DFT results

compound; case; method; result
the first intermediate in the aqueous cleavage of the Si-N bond of SiF2-NH in the ring SiF2NH(SiH2NH)3 (a cluster model of silicon nitride) by H3PO4; "3 further explicit waters, etchant at 1 mol/L, associative path; at this point: adduct"; B3LYP-D4/C-PCM; "distance between the central Si and the leaving N 1.709 angstrom; new-bond length d(Si–O) 1.770 angstrom; angle between the newly formed bond and the leaving-group bond 89 °"
fourth transition state in the aqueous cleavage of the Si-N bond of SiF3-N(CH3)SiH3 (a cluster model of SiCN) by water (helped by H3PO4); "3 further explicit waters, etchant at 1 mol/L, associative path; at this point: Si-O breaks and H transfer"; B3LYP-D4/C-PCM; "distance between the central Si and the leaving N 1.958 angstrom; absolute value of the imaginary frequency 58 cm^-1"
second transition state in the aqueous cleavage of the Si-N bond of Si(NH2)(OH)2-N(SiH3)2 (a cluster model of silicon nitride) by two HF; "3 further explicit waters, etchant at 1 mol/L, its parts already together, associative path; at this point: Si-F forms and H transfer"; B3LYP-D4/C-PCM; "distance between the central Si and the leaving N 1.788 angstrom; absolute value of the imaginary frequency 190 cm^-1; forming Si–F bond distance 2.259 angstrom; angle between the incoming and leaving groups at the reaction center 170 °"
third transition structure along the aqueous pathway for NH₃-facilitated Si–N scission by water in silicon nitride modeled as a Si(NHSiH₃)(NH₂)₂-NH₂ cluster; "3 further explicit waters, etchant at 1 mol/L, associative path; at this point: Si-N breaks"; B3LYP-D4/C-PCM; "distance between the central Si and the leaving N 2.577 angstrom; absolute value of the imaginary frequency 114 cm^-1"
fifth transition state in the aqueous cleavage of the Si-N bond of Si(OSiH3)(NH2)2-NHSiH3 (a cluster model of silicon oxynitride) by HF2⁻ with NH4⁺; "3 further explicit waters, etchant at 1 mol/L, its parts already together, associative path; at this point: Si-N breaks"; B3LYP-D4/C-PCM; "distance between the central Si and the leaving N 2.781 angstrom; absolute value of the imaginary frequency 87 cm^-1"
second intermediate for Si-N bond breaking in Si3N4 wet etching by aqueous H₃PO₄ (cluster model SiF₃-NHSi(OH)₃); "3 further explicit waters, etchant at 1 mol/L, associative path; at this point: adduct"; B3LYP-D4/C-PCM; "distance between the central Si and the leaving N 1.963 angstrom; new-bond length d(Si–O) 1.653 angstrom; angle between the newly formed bond and the leaving-group bond 86 °"
intermediate in the aqueous cleavage of the Si-N bond of Si(NH2)(OH)2-NH2 (a cluster model of silicon nitride) by HF2⁻ with NH4⁺; "3 further explicit waters, etchant at 1 mol/L, its parts already together, associative path; at this point: adduct"; B3LYP-D4/C-PCM; "distance between the central Si and the leaving N 1.977 angstrom; new-bond length d(Si–F) 1.725 angstrom; angle between the newly formed bond and the leaving-group bond 178 °"
second transition state for breaking the Si-N bond between Si(NH₂)₂(OH) and NHSiH₃ by F⁻ ion in water, in a cluster model of silicon nitride; "1 further explicit water, etchant at 1 mol/L, associative path; at this point: H transfer"; B3LYP-D4/C-PCM; "distance between the central Si and the leaving N 1.993 angstrom; absolute value of the imaginary frequency 791 cm^-1"
fifth intermediate in the aqueous cleavage of the Si-N bond of Si(NH2)2(OH)-NHSiH3 (a cluster model of silicon nitride) by HF with acetic acid; "3 further explicit waters, etchant at 1 mol/L, its parts already together, associative path; at this point: adduct"; B3LYP-D4/C-PCM; "distance between the central Si and the leaving N 2.001 angstrom; new-bond length d(Si–F) 1.715 angstrom; angle between the newly formed bond and the leaving-group bond 85 °"
TS1 of aqueous Si–N scission by HF₂⁻ with NH₄⁺ in the SiN cluster model Si(NH₂)F₂–N(SiH₃)₂; "3 further explicit waters, etchant at 1 mol/L, its parts already together, associative path; at this point: Si-F forms and H transfer"; B3LYP-D4/C-PCM; "distance between the central Si and the leaving N 1.707 angstrom; absolute value of the imaginary frequency 114 cm^-1; forming Si–F bond distance 2.401 angstrom; angle between the incoming and leaving groups at the reaction center 82 °"